Calculated properties

At the DFT-r2SCAN level, Zr$_3$RhCu$_2$Al$_3$ in P-62m, #189 shows an E$_{form}$ of -0.64 eV/atom.
According to PET-OMat-S (machine-learned potential), Bi$_7$SbP$_6$Se$_2$ in Cm, #8 has an E$_{form}$ of 0.03 eV/atom.
At the rSCAN level, In$_2$Si$_2$O$_7$ in C2/m, #12 (remark: doubtful: it includes the strain energy of another functional's geometry) shows an E$_{form}$ of -2.56 eV/atom.
At the DFT-PBEsol level, Ta$_4$AuC$_2$As in P-6m2, #187 shows an E$_{form}$ of -0.58 eV/atom.
At the DFT-r2SCAN level, Tl$_2$O$_6$BrCl in R3m, #160 shows an E$_{form}$ of -0.30 eV/atom.
According to PET-OMat-S (machine-learned potential), BaAgInP$_2$ in C2/m, #12 has an E$_{form}$ of -0.47 eV/atom.
According to DFT-PBEsol, Mg$_2$Cd$_3$STe$_4$ in R3m, #160 has an E$_{form}$ of -0.62 eV/atom.
According to DFT-PBEsol, CaYRhGa in Amm2, #38 has an E$_{form}$ of -0.60 eV/atom.
At the DFT-PBEsol level, Th$_2$Tl$_2$Au$_2$Se$_5$S in Amm2, #38 shows an E$_{form}$ of -1.01 eV/atom.
At the DFT-PBEsol level, Ni$_2$Se$_3$ in R-3c, #167 shows an E$_{form}$ of -0.31 eV/atom.
According to r2SCAN+D3(BJ)-ATM+SOC, W$_2$S$_3$Te in P2/m, #10 has an E$_{form}$ of -0.72 eV/atom.
At the DFT (LDA) level, CaZn$_3$Ge$_2$ in C2/m, #12 (remark: doubtful: it includes the strain energy of another functional's geometry) shows an E$_{form}$ of -0.25 eV/atom.
At the vdW-DF-C09 level, SrCaHgP$_2$ in Cmc2$_1$, #36 (remark: doubtful: it includes the strain energy of another functional's geometry) shows an E$_{form}$ of -1.02 eV/atom.
According to DFT-HSE06, CoGe in Pnma, #62 (remark: doubtful: it includes the strain energy of another functional's geometry) has an E$_{form}$ of 0.06 eV/atom.
According to SevenNet-l3i5 (machine-learned potential), Sn4OF6 in P212121 has an E$_{form}$ of -2.14 eV/atom.
At the DFT-HSE06 level, Nb$_2$Rh$_2$AsP in P2$_1$/m, #11 shows an E$_{form}$ of -0.98 eV/atom.
At the PBEsol+D3(BJ) level, Sr$_2$Ca$_2$MgIn$_3$ in R3m, #160 (remark: doubtful: it includes the strain energy of another functional's geometry) shows an E$_{form}$ of -0.40 eV/atom.
At the SevenNet-0 (machine-learned potential) level, Ca$_5$NbO$_6$ in C2/m, #12 shows an E$_{form}$ of -2.60 eV/atom.
At the DFT-HSE06 level, ScZrRuIr in F-43m (remark: doubtful: it includes the strain energy of another functional's geometry) shows an E$_{form}$ of -1.07 eV/atom.
At the MACE-MPA-0 (machine-learned potential) level, a two-dimensional crystal of GeSb$_2$SeTe$_3$ in Pm, #6 (1 layer) (remark: doubtful: it includes the strain energy of another functional's geometry) shows an E$_{form}$ of -0.15 eV/atom.
At the AM05 level, scheelite-type YAsO4 in I41/a (remark: doubtful: it includes the strain energy of another functional's geometry) shows an E$_{form}$ of -2.35 eV/atom.
At the DFT-HSE06 level, beta-Li$_3$TaO$_4$ shows an E$_{form}$ of -2.58 eV/atom.
At the DFT-HSE06 level, Mg$_4$Ag$_5$Zn in P4/mmm, #123 (remark: doubtful: it includes the strain energy of another functional's geometry) shows an E$_{form}$ of -0.20 eV/atom.
According to DFT-HSE06, Sr$_4$Pb$_4$Si$_3$Ge in Pm, #6 (remark: doubtful: it includes the strain energy of another functional's geometry) has an E$_{form}$ of -0.23 eV/atom.